Calculated properties

HgN6 (mercury nitride) [#5], using the ZnN6 cell parameters by r2SCAN meta-GGA (remark: doubtful: two programs disagree under PBEsol) => calculated smallest valence-to-conduction band gap at the same k-point 1.782 eV
SrAuSi (strontium gold silicide) [#119] by GGA-PBEsol => lowest zone-centre optic mode frequency (negative when imaginary) 64.18 1/cm, phonon contribution to the basal-plane electrical resistivity at 300 K 82.98 uOhm cm, e-ph resistivity at 300 K (I ∥ c) 71.55 uOhm cm, electron-phonon mass enhancement parameter λ 0.598, electron MFP at 300 K 3.301 nm